Calculated properties

When the reaction SiH3* → SiH* + H2(g) (elimination from an adsorbed fragment; the group's H leaves with one of its own H atoms) at two bonded surface atoms (Si-SiH3 and Si-H) on Si(110) surface with its remaining dangling bonds terminated by H (1.25 nm² slab cell) is calculated with ωB97M-V//r²SCAN+rVV10 (remark: not checked against measurements; the saddle covers only part of the step), the ΔE‡ is 2.19 eV and the max(Ej − Ei) over all states i and later states j of the reaction path, including the desorbed state is 2.25 eV.